Relaxed structures from a DFT study of an O vacancy near the interface of HfO2/SiO2 on Si(001)

They can include metastable forms and reference structures, such as a clean host or a free molecule. Learned potentials proposed many of the starting structures, and made any amorphous part.

A periodic cell (H8Hf66O259Si244), relaxed in HSE06:
577
Lattice="10.8885 10.8885 0 -10.8885 10.8885 0 1.0762 -0.3654 37.9438" pbc="T T T"
O -2.568 8.09 0.202
O -8.018 13.614 0.153
O 2.864 13.607 0.162
O -2.508 19.061 0.221
Si -1.42 9.237 0.254
Si 4.054 14.717 0.29
Si -6.856 14.752 0.29
Si -1.345 20.194 0.285
Si 1.601 1.741 0.418
Si 2.003 7.042 0.359
Si -6.762 9.399 0.432
Si 4.112 9.375 0.413
Si 1.607 12.607 0.433
Si 2.05 17.932 0.378
Si -3.688 6.954 0.499
Si -3.616 17.908 0.498
Si -1.701 3.572 0.613
Si -3.373 12.706 0.574
Si 7.526 12.673 0.581
Si -1.689 14.471 0.632
Si 0.252 8.139 1.546
Si 2.841 10.928 1.62
Si -8.045 10.953 1.619
Si 0.288 19.029 1.556
Si 3.029 5.466 1.717
Si 5.662 8.202 1.732
Si -2.399 10.902 1.687
Si 8.519 10.915 1.732
Si -5.205 13.688 1.66
Si 5.69 13.653 1.665
Si 3.058 16.337 1.722
Si -2.571 5.377 1.804
Si -5.241 8.191 1.75
Si -2.548 16.294 1.806
Si 0.113 2.772 1.859
Si 0.118 13.649 1.865
Si -1.094 6.788 2.994
Si -9.33 9.536 3.002
Si 1.536 9.528 2.995
Si -3.839 9.574 3.038
Si 7.056 9.576 3.043
Si -6.603 12.278 2.974
Si 4.285 12.254 2.978
Si -1.07 17.689 3.004
Si 1.57 4.165 3.071
Si -6.528 6.797 3.131
Si 4.36 6.809 3.109
Si 1.581 15.044 3.07
Si -1.084 1.306 3.205
Si -3.953 4.099 3.161
Si -1.1 12.172 3.179
Si -3.948 15.014 3.151
Si -2.526 2.711 4.444
Si 0.222 5.49 4.441
Si -7.956 8.19 4.388
Si -2.471 8.166 4.364
Si 2.927 8.19 4.376
Si -5.244 10.92 4.373
Si 5.648 10.912 4.382
Si -7.948 13.632 4.375
Si -2.529 13.599 4.422
Si 2.944 13.621 4.375
Si 0.236 16.376 4.442
Si -2.465 19.056 4.367
Si -5.23 5.464 4.537
Si -10.611 10.837 4.493
Si 0.263 10.833 4.487
Si -5.235 16.364 4.528
Si -1.144 4.095 5.774
Si 4.264 4.087 5.794
Si -3.817 6.836 5.798
Si 1.582 6.847 5.772
Si -6.584 9.546 5.755
Si -1.141 9.495 5.789
Si 4.298 9.542 5.753
Si -9.267 12.262 5.784
Si -3.895 12.256 5.768
Si 1.615 12.257 5.778
Si 6.994 12.251 5.778
Si -1.143 14.977 5.762
Si 4.264 14.966 5.799
Si -3.818 17.727 5.795
Si 1.585 17.735 5.778
Si -1.137 20.389 5.79
Si 0.226 2.728 7.127
Si 2.921 5.473 7.128
Si -5.213 8.192 7.131
Si 5.673 8.191 7.13
Si -2.515 10.888 7.102
Si 8.376 10.886 7.108
Si -5.24 13.62 7.129
Si 0.224 13.615 7.122
Si 5.649 13.617 7.136
Si 2.924 16.359 7.13
Si -2.484 5.452 7.162
Si 0.219 8.159 7.157
Si -7.921 10.907 7.153
Si 2.962 10.905 7.15
Si -2.485 16.336 7.152
Si 0.219 19.048 7.158
Si -1.161 1.363 8.468
Si -3.878 4.083 8.49
Si 1.572 4.116 8.482
Si -6.581 6.81 8.482
Si -1.132 6.809 8.53
Si 4.305 6.81 8.481
Si -9.305 9.53 8.489
Si -3.849 9.549 8.492
Si 1.582 9.53 8.489
Si 7.038 9.548 8.492
Si -1.162 12.25 8.464
Si -6.562 12.27 8.514
Si 4.323 12.267 8.514
Si -3.878 14.972 8.486
Si 1.57 15.003 8.479
Si -1.135 17.695 8.525
Si 2.963 2.785 9.828
Si -7.926 8.181 9.848
Si 2.962 8.181 9.848
Si 0.178 10.868 9.817
Si 11.068 10.868 9.819
Si -2.532 13.596 9.842
Si 8.358 13.596 9.845
Si 2.962 13.673 9.826
Si -5.23 5.447 9.853
Si 0.221 5.442 9.877
Si 5.657 5.446 9.85
Si -2.511 8.179 9.869
Si 8.376 8.177 9.866
Si -5.184 10.913 9.859
Si 5.703 10.912 9.859
Si 0.219 16.33 9.873
Si 1.572 1.379 11.062
Si 1.57 12.268 11.06
Si -1.194 4.085 11.185
Si -3.891 6.818 11.209
Si 1.595 6.821 11.207
Si 6.996 6.817 11.206
Si -6.524 9.535 11.186
Si 4.365 9.534 11.187
Si -1.195 14.974 11.182
Si 1.594 17.709 11.205
Si 4.324 4.106 11.26
Si -1.173 9.539 11.254
Si 9.715 9.538 11.252
Si -3.853 12.248 11.276
Si 7.035 12.247 11.276
Si 4.324 14.994 11.26
Si 0.182 2.653 12.42
Si -7.912 10.973 12.39
Si 2.976 10.974 12.388
Si 0.18 13.542 12.417
Si -2.543 5.462 12.561
Si 2.973 5.517 12.595
Si -5.199 8.182 12.621
Si 0.228 8.172 12.566
Si 5.689 8.18 12.621
Si -5.205 13.618 12.646
Si 5.683 13.618 12.646
Si -2.543 16.353 12.558
Si 2.972 16.406 12.593
Si 0.227 19.061 12.565
Si -2.551 10.85 12.685
Si 8.338 10.848 12.684
Si 1.537 4.043 13.694
Si -9.213 9.604 13.729
Si 1.675 9.605 13.727
Si 1.536 14.932 13.69
Si -1.152 6.815 13.916
Si -6.603 12.203 13.917
Si -1.096 12.212 13.911
Si 4.284 12.204 13.915
Si 9.793 12.209 13.911
Si -1.153 17.706 13.915
Si -6.631 6.925 14.035
Si 4.259 6.924 14.037
Si -3.871 15.015 14.007
Si 7.019 15.011 14.01
Si -3.878 9.479 14.139
Si 7.011 9.479 14.138
Si 0.05 16.068 15.049
Si 0.567 0.183 15.147
Si 2.625 2.518 15.053
Si 0.048 5.176 15.052
Si 0.567 11.073 15.144
Si 2.623 13.408 15.051
Si -2.159 2.963 15.172
Si -7.605 8.779 15.207
Si 3.286 8.78 15.203
Si -5.784 10.403 15.218
Si 5.104 10.404 15.216
Si -2.159 13.859 15.166
Si -5.029 5.768 15.298
Si 5.859 5.768 15.302
Si -2.642 7.844 15.451
Si 8.246 7.845 15.452
O 1.568 1.393 15.584
O -1.045 4.08 15.649
O 1.568 12.283 15.585
O -1.044 14.973 15.647
O -3.821 6.765 15.752
O 7.068 6.765 15.754
H 0.832 5.798 16.14
H 0.834 16.69 16.138
O 3.043 3.327 16.397
O 3.04 14.223 16.392
O 0.323 10.249 16.543
O -2.721 13.093 16.494
O 8.175 13.08 16.501
O 0.325 21.14 16.548
H -5.504 10.83 16.619
H 5.385 10.83 16.616
O 5.127 5.402 16.71
O 2.503 8.662 16.671
O 5.125 16.292 16.705
O 2.501 19.55 16.676
O -1.971 8.099 16.937
O -1.973 18.991 16.938
Si 1.295 9.369 17.517
Si 1.294 20.258 17.523
Si 2.579 3.39 17.944
Si 2.581 14.282 17.94
O -4.421 14.434 17.898
O 6.466 14.427 17.88
O -0.848 5.927 17.984
Si -3.029 13.615 17.993
Si 7.856 13.608 17.996
O -0.847 16.82 17.982
O 1.061 3.993 18.07
Si 5.309 4.648 18.116
O 1.064 14.886 18.073
Si 5.312 15.533 18.108
Si -1.091 7.516 18.18
O 0.346 8.254 18.202
Si -1.096 18.408 18.183
O 0.341 19.149 18.21
O -1.676 3.491 18.476
O -1.671 14.383 18.473
O 3.819 4.215 18.616
Si -0.395 4.505 18.635
O -8.234 12.8 18.564
O 2.662 12.801 18.554
O 3.822 15.104 18.612
Si -0.393 15.399 18.635
O -8.918 10.271 18.684
O 1.968 10.272 18.676
O -3.417 12.394 18.95
O 7.457 12.401 18.967
O -4.943 5.562 19.282
O 5.93 5.568 19.295
Si -8.832 11.658 19.518
Si 2.061 11.66 19.507
O -1.861 7.76 19.615
O -1.874 18.646 19.616
O 0.549 1.264 19.886
O 0.559 12.166 19.878
O -4.221 10.084 19.957
O 6.647 10.088 19.979
O -0.186 4.738 20.209
Si -3.355 11.442 20.237
O -0.191 15.635 20.208
Si 7.517 11.445 20.255
O -1.763 11.151 20.438
O 9.11 11.151 20.448
Si -4.518 5.19 20.8
Si -4.526 16.085 20.812
O -7.97 11.498 20.867
O 2.927 11.49 20.853
Si -0.502 11.929 21.046
Si -0.512 1.034 21.054
O -3.078 4.539 21.092
O -3.086 15.43 21.093
Si -1.692 7.994 21.213
Si -1.706 18.882 21.215
Hf -4.893 8.806 21.277
Hf 5.979 8.808 21.302
O 5.261 15.057 21.429
O -4.526 6.665 21.492
O 6.354 6.67 21.508
O -5.63 15.064 21.451
O -0.539 8.957 21.614
O -3.82 12.106 21.624
O 7.057 12.104 21.645
O 3.237 16.661 21.65
O -0.545 19.839 21.606
O 3.234 5.776 21.689
Hf -1.185 4.47 21.823
Hf -1.191 15.365 21.822
O -0.867 2.419 21.894
O -6.739 8.242 21.868
O 4.136 8.244 21.894
O -0.865 13.311 21.888
O -3.044 8.561 22.021
O 7.837 8.566 22.033
O -1.578 6.582 22.06
O -1.593 17.471 22.065
O 1.553 18.613 22.125
O 2.832 3.17 22.189
Si 3.872 4.387 22.215
O 1.543 7.718 22.167
O 2.833 14.048 22.159
Si 3.867 15.269 22.181
O 0.137 0.283 22.337
O 0.156 11.183 22.326
Si 3.009 18.091 22.35
Si 3.003 7.205 22.389
O -5.471 10.268 22.557
O 5.403 10.266 22.588
Hf -7.768 11.943 22.784
Hf 3.119 11.941 22.766
Hf 0.685 9.255 23.134
O 0.371 15.702 23.147
Hf 0.689 20.128 23.118
O 0.373 4.82 23.152
Hf -3.321 6.641 23.312
O -8.305 9.969 23.271
O 2.582 9.978 23.285
Hf -3.327 17.539 23.331
Hf 6.563 11.746 23.535
Hf -4.321 11.755 23.511
O -6.003 12.85 23.56
O 4.869 12.83 23.574
O 1.563 1.833 23.723
O 1.573 12.724 23.722
O -4.426 5.016 23.816
O 3.824 15.501 23.835
O -4.436 15.919 23.846
Hf -0.471 1.549 23.95
O 3.824 4.616 23.869
O -2.046 4.879 23.944
Hf -0.466 12.454 23.94
O -2.052 15.764 23.944
O -5.016 7.618 24.032
O -2.498 12.89 23.997
O 8.391 12.885 24.007
O 3.34 18.105 24.02
O 3.333 7.228 24.062
O 5.863 7.622 24.057
Hf -6.447 9.2 24.096
Hf 4.427 9.211 24.14
Hf 1.822 3.843 24.182
Hf 1.829 14.733 24.175
O 0.558 18.716 24.637
Hf -0.481 6.052 24.726
O 0.557 7.848 24.67
O -0.269 10.632 24.723
O 10.615 10.621 24.741
Hf -0.485 16.925 24.738
O -2.179 7.455 24.774
O -2.184 18.327 24.799
O -4.685 10.176 24.881
O 6.204 10.163 24.908
Hf 5.026 5.938 25.013
O -7.19 11.25 25.033
Hf -3.407 14.512 25.02
Hf 7.486 14.508 25.02
Hf 5.03 16.814 24.972
O 3.698 11.226 25.082
O 0.092 3.071 25.262
O 0.096 13.968 25.255
O 1.364 16.381 25.448
O 1.352 5.498 25.463
O -4.328 12.583 25.522
O 6.555 12.58 25.528
Hf -6.367 13.103 25.698
Hf 4.519 13.088 25.707
O 2.69 3.015 25.896
O 2.697 13.91 25.894
O -5.324 14.912 25.945
O 5.572 14.909 25.918
Hf 2.134 7.33 26.024
O -7.192 8.789 25.985
O 3.686 8.787 26.041
Hf 2.154 18.212 25.98
O -4.207 6.282 26.321
O 6.667 6.292 26.36
O 3.728 6.033 26.529
O -2.296 9.783 26.512
O 8.594 9.757 26.538
O 3.752 16.919 26.489
O -1.132 6.008 26.6
O -1.106 16.896 26.618
Hf -4.072 10.677 26.739
Hf -2.613 7.599 26.771
Hf 8.294 7.573 26.811
Hf 10.509 10.433 26.795
Hf -0.379 10.454 26.778
Hf 6.81 10.63 26.774
O 1.434 11.677 26.845
O 1.262 20.016 26.839
O 1.435 0.778 26.858
O -2.925 3.765 26.923
O 1.257 9.134 26.883
Hf -7.878 10.485 26.868
Hf 2.995 10.485 26.922
O -2.931 14.663 26.915
O -0.991 12.364 27.038
O 9.908 12.347 27.063
Hf 0.912 2.714 27.156
Hf 0.913 13.617 27.165
O -6.225 11.81 27.332
O 4.669 11.802 27.357
O -4.411 8.859 27.543
O 6.488 8.838 27.619
Hf -4.404 4.938 27.889
Hf -4.398 15.824 27.924
O -0.944 7.938 28.021
O 1.957 17.801 28.023
O -0.914 18.819 28.045
O 1.919 6.916 28.082
O -0.523 3.917 28.202
O -3.665 12.05 28.192
O 7.244 12.027 28.181
O -0.529 14.822 28.206
O 2.216 3.788 28.326
O 2.206 14.701 28.32
Hf -2.044 13.411 28.378
Hf 8.847 13.395 28.392
O 4.882 14.591 28.443
Hf 3.359 5.478 28.508
O -2.896 6.189 28.545
O -6.01 14.591 28.497
Hf 3.371 16.364 28.483
O -2.862 17.062 28.557
Hf -0.97 5.859 28.733
O -5.689 6.428 28.833
O -8.056 9.677 28.79
Hf -0.918 16.766 28.779
O 5.183 6.415 28.881
O 2.733 9.75 28.895
O -0.299 10.344 28.852
O 10.621 10.31 28.888
Hf 0.875 19.397 28.939
Hf 0.791 8.522 28.977
Hf -5.334 12.765 29.227
Hf 5.564 12.78 29.181
O 0.89 12.776 29.329
O 0.892 1.853 29.354
Hf -5.17 8.387 29.365
O 7.246 14.317 29.42
O -3.608 14.383 29.418
Hf 5.74 8.35 29.457
O -5.539 10.528 29.667
O 5.387 10.52 29.677
O -7.213 12.395 29.899
O 3.695 12.431 29.892
O 0.127 6.928 30.114
O 0.297 17.827 30.084
Hf 2.312 2.959 30.191
Hf 2.314 13.881 30.205
O -1.636 12.792 30.263
O 9.251 12.751 30.28
O 2.815 5.121 30.392
O 7.33 8.143 30.433
O -3.566 8.287 30.37
O 2.92 15.991 30.375
Hf -7.38 10.354 30.511
Hf 3.586 10.415 30.53
Hf -0.055 11.405 30.561
Hf 10.871 11.361 30.587
O -1.464 4.624 30.72
O -1.333 15.595 30.776
O 1.126 20.292 30.825
O -6.495 8.513 30.891
O 4.367 8.545 30.948
O 0.808 9.362 30.884
O 5.805 13.367 31.244
O -5.102 13.47 31.25
Hf 7.856 14.022 31.416
Hf -2.993 14.193 31.404
O 1.92 0.873 31.64
O 0.927 3.661 31.608
O 1.855 11.811 31.59
O 1.06 14.62 31.667
Si -0.452 4.454 31.936
Si -3.241 8.439 31.939
Si 7.852 8.168 31.98
Si -0.288 15.452 31.992
O -1.457 18.859 31.962
O 3.419 3.446 32.081
O -3.821 4.857 32.124
Hf 0.173 7.871 32.115
O 3.482 14.263 32.085
O -3.767 15.844 32.137
Hf 0.466 18.817 32.135
O 2.274 7.164 32.232
O -1.798 7.844 32.193
O 9.826 10.885 32.232
O -1.074 10.978 32.249
O 2.498 18.113 32.267
Hf 2.254 5.152 32.398
O -3.489 9.963 32.389
O 7.467 9.674 32.507
Si 4.791 13.456 32.517
Si -6.12 13.576 32.526
Hf 2.563 16.092 32.468
O 0.201 5.766 32.614
O 7.727 12.405 32.564
O -3.106 12.632 32.607
O 0.411 16.76 32.62
O -4.425 7.568 32.739
O -7.637 9.872 32.724
O 3.043 9.882 32.664
O 4.185 11.975 32.841
Si 8.367 10.973 32.935
Si -2.523 11.173 32.927
O -6.662 12.089 32.913
O 4.727 16.81 32.921
Si 6.849 6.307 32.984
O 5.255 6.662 33.028
Hf -6.736 7.984 32.959
Hf 3.832 8.025 33.005
Si -8.137 11.389 33.015
Si 2.641 11.412 32.972
O -1.209 3.52 33.06
Si -4.524 5.9 33.091
O -1.079 14.554 33.121
O 0.251 8.663 33.929
O 5.427 14.129 33.855
O -5.53 14.302 33.852
O 0.453 19.673 33.935
O 1.924 0.793 34.336
O 2.552 5.281 34.333
O 1.868 11.694 34.319
O 2.487 16.125 34.431
O -3.757 5.842 34.525
O -3.416 16.921 34.464
O 8.292 10.912 34.574
O -2.629 11.047 34.555
Si -0.95 3.407 34.726
Si -0.854 14.386 34.772
O 3.569 18.505 34.822
O 3.238 7.734 34.87
O 0.596 2.897 35.057
O 0.649 13.791 35.129
O -1.32 4.88 35.256
O -1.69 7.442 35.253
O 8.766 13.357 35.263
O -2.086 13.492 35.276
O -1.433 18.446 35.295
O 3.457 2.583 35.356
Si 2.391 6.466 35.43
Si -0.179 8.074 35.358
O 3.496 13.375 35.35
Si 5.12 13.623 35.389
Si -5.806 13.761 35.372
O -1.093 15.864 35.359
Si 0.044 19.128 35.389
Si 1.942 1.973 35.454
Si -2.454 6.036 35.483
O 6.199 12.393 35.525
O -4.686 12.562 35.497
Si 1.955 12.834 35.476
Si -2.207 17.049 35.511
Si 2.57 17.369 35.451
Si 7.813 12.077 35.575
Si -3.078 12.231 35.557
O 0.837 6.856 35.678
O 1.111 17.986 35.775
O -0.068 9.149 36.598
O 5.46 14.631 36.625
O -5.484 14.739 36.639
O 0.049 20.186 36.652
O 1.852 1.293 36.92
O 2.826 5.906 36.89
O 1.876 12.124 36.928
O 2.97 16.771 36.91
O -3.044 5.966 36.992
O -2.913 16.953 36.969
H 5.819 9.587 37.141
O 8.156 11.654 37.085
O -2.75 11.754 37.055
H -0.154 3.637 37.224
H -5.035 9.604 37.166
H -0.126 14.52 37.248
O -6.772 7.905 37.907
O 4.111 7.869 37.889
